Simulation summary

Compound  Case  Functional  Remark  log10 θ_mol,eq (fractional, non-reactive) at 250 °C
amorphous SiO2 with 4.1 OH per nm²  pentakis(dimethylamido)tantalum adsorbed on a full inhibitor layer of (dimethylamino)trimethylsilane (bound by SiMe3(NMe2) + H* → SiC3H9* + C2H7N; 2.8 per nm²), less one molecule per cell,, 1.45 nm² cell, gas at 10 Pa  transition-state theory on r2SCAN+rVV10  not checked against measurements; one patch of a glass that a learned potential made; the slab has a lower form; with estimated vibrations  -9.9